Relaxed structures from a DFT study of a Ge vacancy near the interface of SiO2 on Ge(001)

They can include metastable forms and reference structures, such as a clean host or a free molecule. Learned potentials proposed many of the starting structures, and made any amorphous part.

A periodic cell (Ge95H4O71Si30, charge -4), relaxed in r2SCAN:
200
Lattice="11.3532 0 0 0 11.3532 0 -0.0758 -0.4005 28.642" pbc="T T T"
O 0.018 5.683 0.324
O 5.637 11.238 0.351
Ge 9.826 10.119 0.669
Ge 6.96 6.89 0.781
Ge 10.291 4.386 0.885
Ge 6.698 1.127 1.05
Ge 2.015 1.854 1.117
Ge 3.663 3.692 1.051
Ge 1.145 6.792 1.137
Ge 4.528 10.06 1.074
Ge 8.446 5.481 2.14
Ge 11.17 8.571 2.154
Ge 0.062 2.742 2.301
Ge 5.688 8.347 2.316
Ge 8.446 11.288 2.281
Ge 5.476 2.733 2.379
Ge 2.722 5.472 2.424
Ge 2.861 11.294 2.383
Ge 9.832 7.014 3.595
Ge 9.907 1.335 3.675
Ge 7.047 4.124 3.666
Ge 4.21 6.942 3.709
Ge 1.334 9.835 3.655
Ge 7.12 9.777 3.735
Ge 4.24 1.263 3.897
Ge 1.34 4.115 3.889
Ge 8.462 2.713 5.108
Ge 5.64 5.532 5.123
Ge 11.229 5.593 5.125
Ge 8.486 8.345 5.147
Ge 2.744 8.372 5.079
Ge 11.297 11.238 5.112
Ge 5.671 11.162 5.193
Ge 2.781 2.679 5.25
Ge 4.173 9.758 6.545
Ge 1.336 1.264 6.603
Ge 7.081 1.272 6.569
Ge 4.232 4.119 6.589
Ge 9.849 4.15 6.558
Ge 7.037 6.947 6.563
Ge 1.347 6.965 6.553
Ge 9.905 9.787 6.551
Ge 5.643 2.676 7.993
Ge 11.272 2.712 7.973
Ge 2.765 5.522 7.963
Ge 8.432 5.528 7.998
Ge 5.589 8.339 7.963
Ge 11.299 8.373 7.995
Ge 2.756 11.165 7.976
Ge 8.475 11.191 7.975
Ge 4.195 1.233 9.375
Ge 9.876 1.273 9.388
Ge 1.365 4.095 9.416
Ge 7.043 4.099 9.435
Ge 4.185 6.927 9.399
Ge 9.875 6.937 9.415
Ge 1.35 9.776 9.438
Ge 7.019 9.764 9.373
Ge 11.282 -0.121 10.819
Ge 2.78 2.619 10.814
Ge 8.484 2.676 10.83
Ge 5.574 5.489 10.827
Ge 11.293 5.515 10.836
Ge 2.762 8.322 10.818
Ge 8.423 8.357 10.811
Ge 5.6 11.163 10.805
Ge 7.038 1.228 12.203
Ge 6.998 6.933 12.233
Ge 4.174 9.749 12.238
Ge 9.812 9.833 12.213
Ge 1.292 1.295 12.289
Ge 9.968 4.003 12.275
Ge 4.153 4.078 12.252
Ge 1.411 6.884 12.278
Ge 8.474 5.477 13.543
Ge 11.289 8.407 13.526
Ge 5.614 2.61 13.607
Ge 2.719 11.159 13.642
Ge 8.411 -0.133 13.719
Ge 5.536 8.312 13.692
Ge 2.552 5.157 13.792
Ge 0.261 2.936 13.861
Ge 10.01 6.836 14.875
Ge 9.986 1.309 14.997
Ge 4.013 1.352 15.039
Ge 7.086 4.039 14.975
Ge 4.062 6.825 14.982
Ge 1.373 9.672 15.113
Ge 6.936 9.754 15.114
Ge 2.862 3.422 16.103
Ge 8.711 8.412 16.227
Ge 8.834 2.988 16.343
Ge 5.505 5.322 16.298
Ge 0.469 5.766 16.28
Ge 2.199 7.698 16.311
Ge 11.007 10.9 16.402
Ge 5.438 -0.076 16.461
H 9.868 4.099 16.567
O 9.869 9.605 16.802
O 4.327 4.145 16.91
O 6.527 0.993 17.384
O 2.273 2.575 17.652
H 2.608 8.137 17.73
O 6.488 5.722 17.775
O 10.85 6.231 17.82
O 8.219 7.773 17.812
O 4.537 10.464 17.814
O 11.254 -0.01 18.147
O 8.408 2.631 18.065
O 5.619 8.087 18.181
Si 6.905 7.126 18.448
Si 7.042 1.95 18.567
O 1.247 4.665 18.876
Si 5.096 9.421 18.905
O 5.968 3.072 18.995
Si 2.167 3.362 19.029
Si 0.087 5.724 19.204
O 8.892 10.584 19.301
Si 10.495 10.781 19.445
O 3.559 3.902 19.644
O 6.331 10.024 19.748
O 11.033 9.334 19.936
O 7.252 1.125 19.951
O 0.781 6.95 20.017
O 3.969 8.979 19.98
Si 5.076 3.778 20.098
O 10.315 5.024 20.135
O 7.227 7.06 20.075
O 1.564 2.446 20.244
Si 7.581 10.921 20.166
O 5.535 5.265 20.488
O 10.764 0.456 20.679
Si 0.447 8.284 20.839
O 9.493 2.707 21.198
Si 6.823 5.931 21.16
Si 9.519 4.319 21.324
O 8.002 4.844 21.332
Si 3.355 8.45 21.355
O 1.818 8.95 21.412
O 5.134 3.007 21.538
O 3.329 6.822 21.463
O 7.831 10.664 21.747
Si 10.395 1.511 21.82
Si 1.59 2.926 21.785
O 1.635 4.573 21.796
O 10.98 7.792 22.165
Si 2.621 5.717 22.422
O 0.339 2.204 22.491
O 4.189 9.081 22.602
O 2.862 2.445 22.651
O 10.27 4.657 22.732
O 6.435 6.44 22.672
Si 4.224 3.295 22.839
O 9.64 0.73 23.029
Si 8.157 0.108 23.107
O 3.822 4.853 23.106
O 7.149 1.352 23.348
O 4.851 0.167 23.513
O 1.713 6.587 23.451
Si 0.33 7.439 23.584
Si 4.349 10.035 23.894
O 5.035 2.743 24.108
Si 5.772 1.312 24.184
Si 9.882 5.186 24.198
O 8.299 5.405 24.159
Si 7.026 6.372 24.188
O 0.625 8.855 24.288
O 7.956 10.42 24.328
O 10.664 6.571 24.483
O 7.516 7.855 24.575
O 2.905 10.222 24.579
O 5.487 9.444 24.897
Si 7.091 9.31 25.121
Si 1.653 9.529 25.315
O 10.197 4.149 25.401
O 6.103 5.773 25.401
O 6.073 1.032 25.755
O 8.289 2.441 26.043
O 2.263 8.358 26.247
O 0.829 10.614 26.188
Si 9.188 3.685 26.587
H 9.672 8.081 26.598
Si 6.859 2.065 26.733
O 7.517 9.399 26.685
O 5.992 3.452 26.787
Si 6.514 4.994 26.793
O 8.145 4.904 26.92
Si 8.647 8.579 27.546
Si 0.808 10.877 27.797
O 9.941 3.238 27.929
Si 2.459 8.371 27.851
O 1.671 0.858 28.073
O 5.914 5.723 28.108
O 7.179 1.475 28.178
H 3.937 3.618 28.247
O 3.959 8.815 28.219
O 2.064 6.923 28.397
O 8.004 7.366 28.365
O 10.715 -0.328 28.484
O 1.461 9.522 28.456

A periodic cell (Ge95H4O71Si30, charge -4), relaxed in r2SCAN:
200
Lattice="11.3532 0 0 0 11.3532 0 -0.0758 -0.4005 28.642" pbc="T T T"
O 0.12 5.629 0.326
O 5.702 11.209 0.379
Ge 9.89 10.088 0.706
Ge 7.055 6.922 0.797
Ge 10.377 4.357 0.92
Ge 6.756 1.127 1.033
Ge 3.722 3.669 1.084
Ge 4.598 10.041 1.12
Ge 2.079 1.827 1.165
Ge 1.211 6.75 1.181
Ge 8.531 5.483 2.14
Ge 11.222 8.528 2.186
Ge 0.12 2.701 2.345
Ge 8.502 11.279 2.287
Ge 5.543 2.713 2.4
Ge 5.748 8.319 2.356
Ge 2.921 11.264 2.424
Ge 2.78 5.434 2.482
Ge 9.897 6.976 3.642
Ge 9.955 1.301 3.714
Ge 7.117 4.119 3.677
Ge 1.386 9.797 3.684
Ge 4.27 6.92 3.755
Ge 7.181 9.76 3.765
Ge 4.311 1.237 3.929
Ge 1.396 4.07 3.943
Ge 8.488 2.666 5.13
Ge 5.678 5.482 5.146
Ge 2.769 8.321 5.113
Ge 11.324 11.17 5.138
Ge 11.267 5.533 5.176
Ge 8.521 8.295 5.176
Ge 5.713 11.115 5.233
Ge 2.829 2.619 5.295
Ge 1.368 1.188 6.635
Ge 7.121 1.227 6.615
Ge 4.275 4.08 6.624
Ge 9.879 4.083 6.6
Ge 1.38 6.916 6.601
Ge 7.071 6.886 6.601
Ge 4.202 9.708 6.581
Ge 9.938 9.725 6.591
Ge 5.667 2.627 8.025
Ge 11.287 2.623 8.004
Ge 2.775 5.447 8.001
Ge 8.454 5.45 8.044
Ge 5.596 8.262 7.988
Ge 11.303 8.292 8.044
Ge 2.772 11.093 8.03
Ge 8.494 11.11 8.008
Ge 4.201 1.207 9.399
Ge 9.891 1.194 9.429
Ge 4.194 6.848 9.438
Ge 7.025 9.685 9.391
Ge 1.375 4.01 9.451
Ge 7.073 4.024 9.502
Ge 9.886 6.849 9.476
Ge 1.353 9.693 9.494
Ge 8.395 8.245 10.834
Ge 5.615 11.132 10.773
Ge 2.782 2.568 10.878
Ge 8.496 2.561 10.901
Ge 5.58 5.415 10.871
Ge 11.286 5.379 10.89
Ge 2.766 8.228 10.877
Ge 11.28 11.155 10.87
Ge 9.796 9.724 12.201
Ge 4.164 9.764 12.179
Ge 7.01 1.148 12.261
Ge 1.378 1.157 12.347
Ge 4.247 3.933 12.318
Ge 1.371 6.763 12.328
Ge 6.992 6.838 12.294
Ge 9.938 3.937 12.387
Ge 11.234 8.311 13.534
Ge 5.554 8.394 13.577
Ge 8.356 5.3 13.664
Ge 2.839 11.122 13.742
Ge 8.366 11.067 13.706
Ge 5.613 2.467 13.76
Ge 2.815 5.266 13.793
Ge 0.05 2.518 13.921
Ge 9.814 6.828 14.848
Ge 4.073 7.041 14.935
Ge 1.333 9.623 15.043
Ge 9.847 1.04 15.164
Ge 3.822 1.501 15.226
Ge 7.003 3.933 15.198
Ge 6.851 9.735 15.165
Ge 1.466 3.972 15.574
O 5.512 6.486 15.806
Ge 0.309 6.07 16.248
Ge 8.842 2.869 16.348
Ge 2.176 7.757 16.327
Ge 8.516 8.3 16.316
Ge 5.338 -0.031 16.432
Ge 10.956 10.629 16.436
H 9.988 3.869 16.538
Ge 5.284 4.934 16.772
O 9.891 9.282 16.839
O 2.099 3.326 17.235
O 6.596 0.842 17.378
O 10.722 6.058 17.802
H 2.476 8.134 17.778
O 4.435 10.461 17.758
O 8.028 7.647 17.895
O 8.475 2.508 18.076
O 5.426 8.049 18.146
O 6.364 5.557 18.172
O -0.039 11.003 18.163
Si 7.099 1.829 18.543
Si 6.672 7.076 18.549
Si 2.317 3.863 18.739
O 5.984 2.935 18.895
O 1.566 5.283 18.909
Si 4.983 9.422 18.853
Si 0.129 5.94 19.204
O 8.835 10.398 19.223
O 3.814 4.21 19.272
Si 10.382 10.844 19.459
O 6.249 10.011 19.655
O 0.434 7.409 19.811
O 7.314 1.038 19.945
O 1.754 2.803 19.875
Si 5.166 3.732 20.003
O 3.858 9.073 19.963
Si 7.544 10.805 20.108
O 10.35 0.937 20.181
O 10.636 5.012 20.219
O 6.807 7.236 20.202
O 10.95 9.793 20.554
O 5.903 4.904 20.806
Si 0.368 8.476 21.002
O 4.803 2.767 21.263
O 9.19 3.049 21.271
Si 6.865 6.068 21.308
Si 9.651 4.596 21.414
O 8.385 5.557 21.389
O 3.37 6.839 21.381
Si 3.363 8.471 21.355
Si 10.158 1.771 21.524
Si 1.559 3.078 21.464
O 1.831 8.946 21.522
O 1.658 4.708 21.636
O 7.789 10.546 21.692
O 0.22 2.379 21.98
O 11.041 7.709 22.269
Si 2.684 5.734 22.356
O 2.648 2.483 22.514
O 4.256 9.026 22.592
O 9.616 0.807 22.716
Si 4.097 3.191 22.655
O 10.425 4.73 22.84
O 6.437 6.482 22.835
O 3.859 4.782 22.942
Si 8.18 0.111 22.963
O 7.151 1.339 23.212
O 4.884 0.118 23.422
O 1.837 6.562 23.469
Si 0.45 7.398 23.67
O 4.969 2.677 23.899
Si 4.456 9.987 23.874
Si 5.78 1.299 24.059
O 8.4 5.439 24.242
O 8.107 10.484 24.245
Si 9.987 5.207 24.314
Si 7.14 6.432 24.302
O 0.758 8.836 24.314
O 10.818 6.559 24.634
O 7.71 7.906 24.624
O 3.052 10.153 24.636
O 5.658 9.46 24.833
Si 7.264 9.386 25.086
Si 1.779 9.491 25.362
O 10.269 4.129 25.483
O 6.226 5.882 25.537
O 6.101 1.077 25.633
O 8.345 2.422 26.043
O 0.961 10.596 26.212
O 2.341 8.305 26.3
Si 9.247 3.636 26.65
H 9.756 8.106 26.646
O 7.693 9.565 26.639
Si 6.875 2.07 26.665
O 6.031 3.471 26.695
Si 6.59 4.992 26.872
O 8.216 4.853 27.013
Si 8.694 8.623 27.542
Si 0.881 10.843 27.823
Si 2.534 8.338 27.906
O 9.993 3.163 27.986
O 1.73 0.826 28.124
O 7.123 1.465 28.115
O 5.982 5.598 28.245
O 7.858 7.417 28.177
H 3.988 3.609 28.28
O 4.029 8.798 28.263
O 10.76 -0.383 28.449
O 2.156 6.892 28.466
O 1.522 9.487 28.493

A periodic cell (Ge95H4O71Si30, charge -3, net moment 1 μB), relaxed in r2SCAN:
200
Lattice="11.3532 0 0 0 11.3532 0 -0.0758 -0.4005 28.642" pbc="T T T"
O 11.349 5.68 0.342
O 5.64 11.212 0.359
Ge 9.823 10.099 0.662
Ge 6.937 6.873 0.795
Ge 10.273 4.372 0.881
Ge 6.692 1.114 1.046
Ge 2.006 1.841 1.117
Ge 3.653 3.679 1.053
Ge 1.139 6.778 1.142
Ge 4.517 10.042 1.069
Ge 8.435 5.468 2.15
Ge 11.174 8.561 2.163
Ge 0.054 2.734 2.297
Ge 5.668 8.333 2.326
Ge 8.44 11.275 2.279
Ge 5.467 2.72 2.375
Ge 2.716 5.458 2.427
Ge 2.858 11.286 2.383
Ge 9.823 7.007 3.595
Ge 9.904 1.323 3.667
Ge 7.035 4.109 3.665
Ge 4.198 6.928 3.714
Ge 1.335 9.827 3.657
Ge 7.106 9.77 3.732
Ge 4.231 1.258 3.894
Ge 1.329 4.105 3.885
Ge 8.464 2.708 5.102
Ge 5.64 5.528 5.126
Ge 11.228 5.598 5.123
Ge 8.484 8.349 5.146
Ge 2.749 8.372 5.085
Ge 11.299 11.237 5.112
Ge 5.673 11.164 5.192
Ge 2.777 2.679 5.252
Ge 9.847 4.149 6.548
Ge 4.177 9.76 6.545
Ge 9.903 9.789 6.547
Ge 1.336 1.263 6.603
Ge 7.083 1.273 6.564
Ge 4.229 4.121 6.588
Ge 7.039 6.947 6.558
Ge 1.345 6.967 6.55
Ge 5.65 2.685 7.987
Ge 11.276 2.721 7.97
Ge 2.772 5.532 7.97
Ge 8.439 5.534 7.993
Ge 5.598 8.346 7.96
Ge 11.305 8.383 7.99
Ge 2.765 11.176 7.979
Ge 8.482 11.199 7.974
Ge 4.204 1.247 9.374
Ge 9.88 1.282 9.385
Ge 1.368 4.102 9.414
Ge 7.052 4.106 9.428
Ge 4.196 6.939 9.396
Ge 9.881 6.944 9.407
Ge 1.355 9.787 9.432
Ge 7.025 9.772 9.37
Ge 11.293 -0.106 10.819
Ge 2.79 2.634 10.813
Ge 8.492 2.687 10.828
Ge 5.594 5.503 10.819
Ge 11.298 5.525 10.836
Ge 2.776 8.344 10.812
Ge 8.436 8.37 10.807
Ge 5.611 11.178 10.802
Ge 7.051 1.235 12.204
Ge 4.166 4.102 12.235
Ge 7.011 6.948 12.23
Ge 4.182 9.771 12.237
Ge 9.826 9.841 12.21
Ge 1.297 1.313 12.289
Ge 9.971 4.014 12.278
Ge 1.424 6.903 12.256
Ge 11.303 8.414 13.524
Ge 2.719 -0.18 13.645
Ge 5.62 2.632 13.597
Ge 8.475 5.483 13.551
Ge 8.428 -0.12 13.722
Ge 5.556 8.339 13.682
Ge 2.57 5.215 13.752
Ge 0.271 2.951 13.869
Ge 10.03 6.833 14.869
Ge 9.993 1.323 15.004
Ge 4.028 1.371 15.026
Ge 7.078 4.047 14.985
Ge 4.075 6.857 14.959
Ge 1.369 9.689 15.116
Ge 6.953 9.769 15.11
Ge 2.79 3.404 16.121
Ge 8.726 8.406 16.23
Ge 8.834 3.004 16.349
Ge 5.473 5.332 16.285
Ge 0.523 5.786 16.271
Ge 2.229 7.729 16.307
Ge 11.004 10.913 16.419
Ge 5.442 -0.061 16.473
H 9.862 4.121 16.561
O 9.873 9.607 16.806
O 4.245 4.193 16.874
O 6.546 1.008 17.37
O 2.269 2.542 17.671
H 2.639 8.158 17.724
O 6.443 5.726 17.767
O 10.883 6.21 17.794
O 8.231 7.729 17.793
O 4.544 10.482 17.821
O 8.409 2.651 18.068
O 11.253 -0.001 18.157
O 5.641 8.117 18.153
Si 6.897 7.123 18.436
Si 7.046 1.96 18.567
O 1.243 4.639 18.869
Si 5.106 9.431 18.908
O 5.955 3.071 18.981
Si 2.165 3.34 19.046
Si 0.095 5.71 19.197
O 8.894 10.591 19.306
Si 10.499 10.78 19.458
O 3.558 3.892 19.638
O 6.337 10.034 19.754
O 7.255 1.133 19.948
O 11.033 9.325 19.922
O 0.785 6.943 20
O 3.984 8.965 19.974
Si 5.072 3.77 20.1
O 10.31 5.022 20.119
O 7.215 7.055 20.061
Si 7.586 10.931 20.174
O 1.567 2.431 20.264
O 5.531 5.258 20.483
O 10.771 0.444 20.698
Si 0.452 8.277 20.826
Si 6.82 5.925 21.15
O 9.501 2.702 21.191
Si 9.519 4.314 21.312
O 8.002 4.839 21.316
Si 3.358 8.448 21.352
O 1.821 8.948 21.392
O 5.13 2.999 21.538
O 3.331 6.821 21.463
Si 10.397 1.509 21.831
Si 1.591 2.923 21.803
O 1.639 4.57 21.797
O 7.834 10.672 21.754
O 10.988 7.785 22.153
Si 2.624 5.716 22.423
O 0.337 2.206 22.507
O 4.181 9.088 22.602
O 2.863 2.444 22.669
O 10.267 4.658 22.721
O 6.434 6.434 22.662
Si 4.227 3.295 22.845
O 9.637 0.736 23.042
Si 8.157 0.108 23.119
O 3.828 4.854 23.106
O 7.144 1.346 23.363
O 4.838 0.168 23.528
O 1.714 6.585 23.451
Si 0.329 7.434 23.576
Si 4.342 10.031 23.901
O 5.041 2.747 24.114
Si 5.765 1.311 24.193
Si 9.878 5.182 24.188
O 8.292 5.392 24.154
Si 7.023 6.363 24.177
O 0.619 8.85 24.284
O 7.958 10.415 24.338
O 10.656 6.569 24.472
O 7.517 7.846 24.562
O 2.902 10.209 24.6
O 5.486 9.437 24.897
Si 7.089 9.297 25.116
Si 1.643 9.514 25.32
O 10.191 4.15 25.397
O 6.1 5.77 25.396
O 6.062 1.033 25.768
O 8.277 2.448 26.047
O 0.813 10.589 26.206
O 2.243 8.337 26.254
Si 9.18 3.691 26.581
H 9.646 8 26.609
Si 6.85 2.067 26.739
O 7.512 9.363 26.686
O 5.986 3.456 26.806
Si 6.51 4.997 26.788
O 8.141 4.914 26.926
Si 8.64 8.548 27.547
Si 0.81 10.857 27.81
O 9.932 3.237 27.925
Si 2.454 8.351 27.852
O 1.673 0.841 28.078
O 5.909 5.738 28.101
O 7.174 1.472 28.185
O 3.956 8.795 28.218
H 3.922 3.608 28.25
O 2.064 6.905 28.41
O 10.732 -0.338 28.533
O 8.007 7.393 28.455
O 1.465 9.504 28.473

A periodic cell (Ge95H4O71Si30, charge -3, net moment 1 μB), relaxed in r2SCAN:
200
Lattice="11.3532 0 0 0 11.3532 0 -0.0758 -0.4005 28.642" pbc="T T T"
O 0.005 5.69 0.354
O 5.652 11.219 0.352
Ge 9.823 10.101 0.677
Ge 6.946 6.86 0.785
Ge 10.282 4.377 0.879
Ge 4.517 10.048 1.04
Ge 6.702 1.114 1.055
Ge 2 1.836 1.106
Ge 3.645 3.682 1.052
Ge 1.144 6.781 1.171
Ge 8.436 5.462 2.151
Ge 11.176 8.568 2.177
Ge 0.054 2.734 2.298
Ge 5.662 8.332 2.303
Ge 8.44 11.275 2.294
Ge 5.464 2.724 2.368
Ge 2.714 5.452 2.45
Ge 2.864 11.288 2.374
Ge 9.818 7.011 3.597
Ge 9.904 1.327 3.677
Ge 7.03 4.109 3.664
Ge 4.202 6.935 3.717
Ge 1.341 9.835 3.66
Ge 7.095 9.766 3.729
Ge 4.229 1.264 3.891
Ge 1.322 4.099 3.897
Ge 8.456 2.713 5.107
Ge 5.644 5.535 5.129
Ge 11.226 5.607 5.126
Ge 2.755 8.387 5.091
Ge 8.478 8.354 5.147
Ge 11.306 11.243 5.119
Ge 5.671 11.171 5.191
Ge 2.777 2.681 5.258
Ge 9.837 4.161 6.545
Ge 9.899 9.799 6.547
Ge 1.338 1.269 6.614
Ge 7.076 1.279 6.573
Ge 4.227 4.129 6.59
Ge 1.343 6.981 6.551
Ge 7.037 6.958 6.563
Ge 4.178 9.778 6.556
Ge 5.635 2.69 7.997
Ge 11.265 2.735 7.963
Ge 8.437 5.546 7.997
Ge 2.778 5.556 7.972
Ge 5.6 8.361 7.967
Ge 11.305 8.398 7.996
Ge 2.773 11.2 7.998
Ge 8.485 11.209 7.982
Ge 4.202 1.263 9.418
Ge 9.88 1.304 9.392
Ge 1.364 4.117 9.394
Ge 7.044 4.12 9.422
Ge 4.198 6.959 9.408
Ge 9.871 6.963 9.414
Ge 1.359 9.805 9.437
Ge 7.017 9.796 9.376
Ge 11.312 -0.069 10.822
Ge 2.767 2.683 10.83
Ge 8.439 2.669 10.824
Ge 5.595 5.514 10.825
Ge 11.308 5.538 10.823
Ge 2.818 8.406 10.823
Ge 8.426 8.39 10.813
Ge 5.618 11.185 10.84
Ge 9.893 4.075 12.217
Ge 1.397 6.982 12.207
Ge 6.997 6.967 12.24
Ge 9.825 9.882 12.18
Ge 1.436 1.218 12.325
Ge 6.975 1.311 12.268
Ge 4.26 4.03 12.252
Ge 4.142 9.85 12.314
Ge 11.316 8.507 13.516
Ge 2.82 5.489 13.581
Ge 8.427 5.484 13.579
Ge 8.369 -0.126 13.686
Ge -0.016 2.675 13.679
Ge 5.59 8.411 13.692
Ge 5.348 2.394 13.809
Ge 3.072 0.116 13.899
Ge 9.916 6.985 14.785
Ge 6.997 3.961 14.889
Ge 1.457 9.824 15.017
Ge 9.869 1.254 15.101
Ge 1.467 4.076 15.089
Ge 4.166 6.933 15.079
Ge 6.839 9.942 15.185
Ge 0.425 6.12 16.136
Ge 8.644 8.534 16.202
Ge 3.422 2.733 16.285
Ge 8.751 3.03 16.334
Ge 5.527 5.276 16.315
Ge 2.235 7.855 16.279
Ge 11.061 10.89 16.436
H 9.817 4.109 16.539
Ge 5.023 0.192 16.575
O 9.952 9.559 16.788
O 4.254 4.21 16.947
O 6.407 1.008 17.442
O 10.91 6.045 17.723
O 8.273 7.718 17.738
O 2.543 2.315 17.843
O 6.482 5.731 17.777
H 2.509 8.143 17.758
O 8.367 2.628 18.043
O 4.43 10.471 17.959
O 5.699 8.157 18.1
O 11.274 -0.019 18.179
Si 6.937 7.146 18.408
Si 7.015 1.941 18.591
O 1.344 4.536 18.734
Si 5.125 9.415 18.933
O 5.967 3.073 19.059
Si 2.27 3.267 19.086
Si 0.191 5.586 19.12
O 8.925 10.543 19.32
Si 10.529 10.734 19.475
O 3.583 3.89 19.787
O 6.358 10.027 19.769
O 0.828 6.872 19.889
O 11.076 9.267 19.899
O 7.308 1.118 19.96
O 7.262 7.085 20.032
O 4.096 8.802 20.023
O 10.436 4.896 20.074
Si 5.118 3.786 20.188
Si 7.615 10.91 20.181
O 1.558 2.426 20.291
O 5.59 5.282 20.498
O 10.794 0.381 20.733
Si 0.506 8.188 20.761
Si 6.897 5.948 21.125
O 9.534 2.662 21.21
O 8.096 4.873 21.25
Si 9.588 4.277 21.283
O 1.868 8.864 21.335
Si 3.403 8.356 21.38
O 3.352 6.735 21.525
O 5.22 3.039 21.636
Si 1.612 2.885 21.834
O 7.862 10.65 21.762
Si 10.422 1.464 21.855
O 1.65 4.531 21.861
O 11.06 7.681 22.096
O 0.366 2.151 22.539
Si 2.64 5.66 22.503
O 6.512 6.446 22.642
O 4.175 9.025 22.647
O 2.909 2.397 22.659
O 10.314 4.638 22.699
Si 4.253 3.258 22.91
Si 8.169 0.077 23.134
O 9.649 0.709 23.069
O 3.83 4.803 23.21
O 7.148 1.306 23.388
O 1.736 6.55 23.517
O 4.862 0.1 23.578
Si 0.349 7.402 23.558
Si 4.356 9.965 23.943
O 8.315 5.332 24.128
Si 5.781 1.251 24.238
O 5.03 2.673 24.184
Si 9.905 5.154 24.164
Si 7.069 6.333 24.166
O 0.624 8.838 24.24
O 7.966 10.375 24.346
O 10.648 6.562 24.447
O 7.575 7.801 24.59
O 2.921 10.153 24.652
O 5.509 9.358 24.921
Si 7.117 9.249 25.132
Si 1.624 9.477 25.32
O 10.226 4.13 25.381
O 6.128 5.731 25.369
O 6.108 0.986 25.81
O 8.314 2.428 26.053
O 0.795 10.561 26.2
O 2.173 8.284 26.268
Si 9.215 3.681 26.57
H 9.69 7.995 26.635
O 7.535 9.329 26.702
Si 6.893 2.046 26.756
O 6.024 3.433 26.814
Si 6.54 4.976 26.771
O 8.172 4.904 26.904
Si 8.669 8.528 27.565
Si 0.798 10.846 27.804
O 9.968 3.244 27.918
Si 2.441 8.347 27.858
O 1.665 0.829 28.068
O 5.936 5.736 28.072
O 7.224 1.473 28.21
O 3.942 8.836 28.172
H 3.911 3.634 28.253
O 10.722 -0.339 28.531
O 2.108 6.909 28.469
O 8.052 7.363 28.472
O 1.446 9.495 28.478
